amorphous WO3, OH coverage 4.1 nm⁻² (native WOx model), full inhibitor layer of 3-hexyne (bound by hexyne + H* → C6H11*), A = 1.46 nm², θ = 2.7 molecules nm⁻² by r2SCAN+rVV10 (remark: one patch of a glass that a learned potential made) -> slab E_HOMO (vacuum level = 0) -5.41 eV, energy of the slab's lowest empty electronic level with the vacuum level at zero -4.17 eV
the reaction Ru(tmm)(CO)2* → Ru(CO)2* + tmm* on Ru/Si-terminated CsCl-type RuSi(110), tmm: trimethylenemethane by rev-vdW-DF2 (remark: close to its periodic image, so may depend on the cell's size) -> Ru-C bond length in the transition state (breaking bond) 2.85 Å, abs(ν_imag) at the TS, rigid slab 54 cm-1, transition-state net Bader charge of the adsorbate -1.09 e, ZPE correction to Ea,fwd -0.02 eV
DB_As (back bonds to 2 Ga + 1 Al) near the Al2O3/GaAs interface on the As-terminated (001) face of GaAs, 1.0 Å into the GaAs from interface 2, the lower As-terminated (001) face of GaAs against Al2O3, total charge 0, reaction: among the atoms of As• + HF, a step that breaks As-H and Al-F and forms As-H and Al-F by r2SCAN+rVV10 (remark: one path at one site in one model; a more direct path may be much lower; an end point may not be fully relaxed; more than one step, with one saddle converged; not checked against measurements) -> forward reaction barrier 1.96 eV, activation energy of the reverse reaction 0.84 eV
SiH3N(C(CH3)(NCH3))(CH3) on a (111)-oriented Cu surface by rev-vdW-DF2 (remark: some starts fell apart, so it may be short-lived) -> d_max(Si-H) within the adsorbate 1.66 Å
AuAl (space group P21/m), jump of one host Al atom into a neighboring Al vacancy, 2.94 Å jump with fractional vector -0.11, -0.5, 0.36, from the 2e Al site whose nearest neighbor is Au at 2.59 Å to an equivalent one, cell with β = 92° by RPBE + a wind-force scattering model (remark: the same calculation in r2SCAN missed its lab check) -> electron-wind coefficient K = Z*_wind ρ for current along the jump (negative for a push along the electron flow) -66 micro-ohm cm
short-circuited Pt/PbTiO3/Pt heterostructure (tetragonal P4mm film, all layers (001)-oriented), 17 cation planes thick, ending in PbO, fcc Pt strained to fit the film, abrupt single-domain model, planes counted from the interface that the polarization points away from by r2SCAN+rVV10 (remark: not checked against measurements) -> average Bader charge of the cations in cation plane 13 1.43 e, average Bader charge of the cations in cation plane 14 2.29 e, average Bader charge of the cations in cation plane 15 1.43 e, average Bader charge of the cations in cation plane 16 2.29 e, average Bader charge of the cations in cation plane 17 1.16 e
the transition state of the gas-phase oxidative addition Mo(CH2CHCH2)Cp(CO) + NH3 → MoH(CH2CHCH2)(NH2)Cp(CO), singlet path by ωB97X-D3(BJ) -> r_N–H (breaking bond) 1.58 Å, N–H Mayer BO (bond being broken) 0.28, distance between the Mo and N atoms of the bond being made 2.15 Å, Mayer bond order (MBO) of the Mo–N bond being formed 0.72, distance between the Mo and H atoms of the bond being made 1.71 Å, Mayer bond order (MBO) of the Mo–H bond being formed 0.46
SiH adsorbed on Mo(111), A = 1.2 nm² by rev-vdW-DF2 -> work function at a coverage of 0.8 per nm² 4.39 eV, layer-averaged Bader charge of the adsorbates at a surface density of 0.8 nm⁻² -0.57 e, work function at a coverage of 5.8 per nm² 5.06 eV, layer-averaged Bader charge of the adsorbates at a surface density of 5.8 nm⁻² -0.48 e, work function at a coverage of 9.2 per nm² 4.68 eV, layer-averaged Bader charge of the adsorbates at a surface density of 9.2 nm⁻² -0.28 e
amorphous phase of In-Ga-Zn-O with 5:1:6 cation stoichiometry, In atom (bonded to 5 O; 3.23 Å from the defect) at an O vacancy holding two H (charge +2; as one H on metal and a hydroxyl; the missing O was bonded to 1 In, 1 Ga and 1 Zn; nearest metals Zn at 1.7 Å, Ga at 2.0 Å, In at 2.8 Å, Zn at 3.3 Å and Zn at 3.3 Å) by r²SCAN (remark: such values missed their lab check, which had only other elements; a learned potential made the glass) -> ¹¹⁵In NMR quadrupolar coupling parameter C_Q 187 MHz, EFG asymmetry parameter η 0.49
pristine W(100), one impact of a neutral 8 eV He atom, incident along the normal, on a line that passes 0.77 Å from W at the top and 1.23 Å from W 1.5 Å below the top, slab at 0 K, at the moment of the greatest force on the projectile by PBEsol on r2SCAN geometries (remark: not checked against measurements; one trajectory, not a mean) -> P.E. w.r.t. the resting slab and a non-interacting projectile 5.66 eV
an O vacancy holding two H in amorphous In-Ga-Zn oxide (In:Ga:Zn = 2:1:1), mean over sites by HSE06 (relaxed in HSE06) + transition-state theory with r2SCAN prefactors (remark: a learned potential made the glass; not checked against measurements) -> log10(Γ/s⁻¹) of the minimum-barrier 2 H(metal) → H(metal) + hydroxyl transition, q = 0, T = 100 °C 1.0, log10(Γ/s⁻¹) of the minimum-barrier 2 H(metal) → H(metal) + hydroxyl transition, q = 0, T = 250 °C 4.5, log10(Γ/s⁻¹) of the minimum-barrier 2 H(metal) → H(metal) + hydroxyl transition, q = 0, T = 400 °C 6.4
ZnGaInO4 (space group P2/m, monoclinic), Zn-on-Ga antisite adjacent to a Si dopant on a Ga site, Ga and Zn ordered in rows, charge +1, spin 1/2, about C1 symmetry, nucleus: Ga with 5 O at 1.85 to 2.14 Å, 1.94 Å from the atom with the most spin by HSE (remark: the isotropic part lacks core polarization) -> gallium-69 contact hyperfine constant -71.1 MHz, ⁶⁹Ga anisotropic hyperfine parameter b (A∥ = a + 2b) -1.02 MHz
GaAs, Cr dopant on a Ga site, q = -1, S = 4/2, without phonon–carrier scattering, n_def = 1×10²⁰ cm⁻³ by HSE06 (partly with r2SCAN force constants) + T-matrix and Boltzmann transport (remark: the same calculation in r2SCAN missed its lab check on dopants that give free carriers; the defect's scattering is probably a little low; leaves out scattering by the defect's spin or reorientation; rough, as its electronic state depends on the k-points) -> lattice thermal conductivity κL at 200 K 24.1 W/mK, lattice thermal conductivity κL at 400 K 14.9 W/mK, lattice thermal conductivity κL at 600 K 10.8 W/mK
gas-phase negative ion formation via e⁻ + HfOBr → HfO⁻ + Br by ωB97M-V//ωB97X-D3(BJ) (remark: not checked against measurements; includes a large, rough spin-orbit shift) -> Eth (thermochemical, 0 K) 2.90 eV
ZnO, oxygen divacancy, charge +1, spin 1/2, about C1 symmetry, nucleus: Zn with 3 O at 1.94 to 1.95 Å, with the most spin by DD-PBE0 on HSE06 geometries (remark: this charge is never the stable one) -> ⁶⁷Zn quadrupolar coupling constant CQ 38.7 MHz, atomic spin population (Voronoi partitioning) 0.186 electrons
amorphous TiO2 with 4.1 OH per nm², reaction MoCl5 → MoCl4* + Cl* at a full inhibitor layer of bis(dimethylamino)dimethylsilane (bound by SiMe2(NMe2)2 + H* → SiC4H12N* + C2H7N; 2.0 per nm²), less one molecule per cell,, 1.46 nm² cell, gas at 10 Pa by transition-state theory on rev-vdW-DF2//r2SCAN+rVV10 (remark: not checked against measurements; a product has no bond to the surface, and might desorb; from a constrained structure, not a true saddle; one patch of a glass that a learned potential made; the product can fall back, so it assumes a further step that takes 1 s; with estimated vibrations) -> log₁₀ of the net reaction rate per surface site (s⁻¹) at 250 °C, side reactions ignored 0.0, log₁₀ of the net reaction rate per surface site (s⁻¹) at 400 °C, side reactions ignored -3.1, log₁₀ of the net reaction rate per surface site (s⁻¹) at 550 °C, side reactions ignored -5.1
electrochemical reduction of [Sn(OH)5(H2O)]⁻(aq) to [Sn(OH)3]⁻(aq) + 3 H2O by 2 e⁻ and 2 H⁺ by ωB97M-V/SMD//B3LYP-D4 with no outer waters (remark: this method missed its lab check; the method's mean absolute error on like measurements is 0.49 V) -> E⁰ vs. standard hydrogen electrode 0.25 V
B2H6 adsorbed on bare β-Ga2O3(010), coverage 0.73 per nm², reacted: split into B2H5 (on O) and H (on Ga), 1 B-H bond opened by ωB97M-V//r2SCAN+rVV10 (remark: not checked against measurements; the surface is metastable, as it has a lower form; other products may be lower) -> reactive adsorption energy relative to the gas-phase molecule (negative = exothermic) -2.66 eV
gas-phase ion-pair formation e⁻ + SnEt2Cl2 → SnEtCl2⁻ + C2H5⁺ + e⁻ by ωB97M-V//ωB97X-D3(BJ) (remark: not checked against measurements) -> Eth (thermochemical, 0 K) 7.62 eV
Pb-doped Σ9 (221)[1-10] symmetric tilt grain boundary of fcc Al, 0.96 nm² per solute atom by GGA-PBEsol (remark: only its sign in r2SCAN was checked against measurements) -> free-surface minus interface segregation energy per solute atom (Rice-Wang, negative = embrittling), with the most stable site on either fracture surface -1.21 eV
amorphous SiO2 surface with an OH density of 4.1 nm⁻², reaction O-H* + Ru(EtCp)(NC4H4) → O-Ru(EtCp)* + pyrrole (Ru(EtCp)(NC4H4) = (ethylcyclopentadienyl)(pyrrolyl)ruthenium) at a full inhibitor layer of bis(dimethylamino)dimethylsilane (bound by SiMe2(NMe2)2 + H* → SiC4H12N* + C2H7N; 2.1 per nm²), less one molecule per cell,, 1.45 nm² surface unit cell, gas-phase pressure of 10 Pa by transition-state theory on HSE06-D3(BJ)//r2SCAN+rVV10 (remark: not checked against measurements; no saddle was found; one patch of a glass that a learned potential made; the products lie above the transition state; the reference layer relaxed to a lower form; the slab has a lower form; with estimated vibrations) -> log₁₀ of the net reaction rate per surface site (s⁻¹) at 150 °C, side reactions ignored -9.1, log₁₀ of the net reaction rate per surface site (s⁻¹) at 250 °C, side reactions ignored -6.6, log₁₀ of the net reaction rate per surface site (s⁻¹) at 350 °C, side reactions ignored -5.0
the aqueous cleavage of the Si-O bond of SiF3-OSi(OH)3 (a cluster model of SiO2) by HF2⁻, 3 further explicit waters, etchant at 1 mol/L, associative path by r2SCAN-D4/SMD//B3LYP-D4 (remark: this method missed its lab check; in ωB97M-V/SMD it lies below a neighboring minimum, so is no barrier from that side) -> Gibbs free energy of TS3 (H transfer) relative to the separated reactants at 25 °C -54.4 kJ/mol
isolated neutral S–Pb atom pair, lowest-energy state found, with respect to the isolated atoms by scalar-relativistic r2SCAN (remark: not checked against measurements; lacks spin-orbit coupling, which matters here) -> E_int at R = 1.6 Å 8.799 eV, E_int at R = 1.8 Å 0.187 eV, E_int at R = 2 Å -3.455 eV, E_int at R = 2.2 Å -4.630 eV
porous organosilica glass (SiCOH) with Me/Si = 2/3 (simulation cell: Si27C18O45H54), one HCl molecule, in one cell's bottleneck (nearest atom of the empty glass 3.03 Å from its center), at the TS, where the tightest contact is H···H at 2.36 Å by r2SCAN+rVV10 (remark: the glass is a bond-switching model; the gas only turns or shifts at the saddle; the top is approximate, as no saddle converged) -> harmonic wavenumber ν̃ of the highest-frequency guest mode in a rigid glass matrix 2920 cm-1, 2nd highest harmonic normal-mode frequency of the gas species with the glass network fixed 160 cm-1, harmonic vibrational frequency of the guest's 3rd highest mode with the glass atoms frozen 50 cm-1